Within r2SCAN, BaPdIn$_{4}$ in #51 is found to have an absorption of a small sphere in water (400 to 700 nm) of 14 μm²/μm³ and an absorption of a small sphere in water (700 to 1350 nm) of 4.0 μm²/μm³.
Within r2SCAN, TlNbV$_{2}$O$_{8}$ in #62 is found to have a mean electron mass of 3.20 electron masses.
BaSr$_{3}$Ca$_{2}$ in #63 was studied in r2SCAN, where its nearest neighbours (Ba–Sr) equals 3.73 Å and its nearest neighbours (Sr–Ca) equals 4.07 Å.
CaPdGa3 in Cmcm was studied in r2SCAN, where its interband ε2 (0.5 eV) equals 47, its interband ε2 (0.75 eV) equals 48, its interband ε2 (1 eV) equals 43, its interband ε2 (1.25 eV) equals 32, its interband ε2 (1.5 eV) equals 26 and its interband ε2 (2 eV) equals 23.
Within r2SCAN, HfZrPt in #62 is found to have a bulk modulus of 142 GPa.
lanthanum hafnate in #4 was studied in r2SCAN, where its electrons per atom (filled shells, O 2p) equals 4.9 and its band centre from the valence band top (filled shells, O 2p) equals -1.66 eV.
Y$_{2}$MgZr$_{3}$N$_{6}$ in #12 was studied in r2SCAN, where its wavelength (dip in reflectance) equals 580 nm and its reflectance (dip in reflectance) equals 3 %.
Within r2SCAN, Na2Pt3Ga in R-3m is found to have a volume of 17.4 Å³ per atom.